Simulation summary

Within r2SCAN, Ca₂Zn₂In in Immm is found to have a unscreened plasma energy of free electrons of 4.65 eV, a least unscreened plasma energy over polarisations of 4.33 eV, a lowest plasmon of 10.89 eV, a plasmonic quality −ε1/ε2 at 633 nm of 1.1, a sunlight absorbed by an opaque piece of 35 % and a daylight through a 10 nm film of 34 %.
Cs₂NaNdF₆ in Fm3̄m was studied in r2SCAN, where its distance to the next valence band equals 0.00 eV.
MgAl₂Te₄ in P4̄2m was studied in r²SCAN+rVV10, where its nearest neighbours (Al–Te) equals 2.64 Å and its nearest neighbours (Mg–Te) equals 2.77 Å.
Ca₄AlSn₃ in Pmm2 was studied in r2SCAN, where its absorption of a small sphere in water (400 to 700 nm) equals 13 μm²/μm³ and its absorption of a small sphere in water (700 to 1350 nm) equals 5.2 μm²/μm³.
Within r2SCAN, Ba4Pu3MoO12 in Im-3m is found to have an energy above hull of 66 meV/atom, a cohesive energy of 5.98 eV/atom, a density of 8.09 g/cm³ and a formation energy with spin-orbit coupling of -3.123 eV/atom.
HfMnSi in Pnma was studied in r2SCAN, where its volume equals 15.6 Å³ per atom.
CoMn₂O₆ in C2/m was studied in r²SCAN+U+rVV10, where its elastic constant (C11) equals 57.2 GPa, its elastic constant (C12) equals 37.1 GPa, its elastic constant (C13) equals 73.6 GPa, its elastic constant (C22) equals 368 GPa, its elastic constant (C23) equals 57.2 GPa and its elastic constant (C33) equals 235 GPa.
Within r2SCAN, Ba₈InSn₂ in C2/m (remark: metallic, and in good metals electrons carry most of the heat) is found to have a bulk over shear modulus of 1.73, a longitudinal sound speed of 2.50 km/s, a transverse sound speed of 1.43 km/s, a mean sound speed of 1.58 km/s, a Debye temperature of 131 K and a minimum lattice thermal conductivity of 0.23 W/(m K).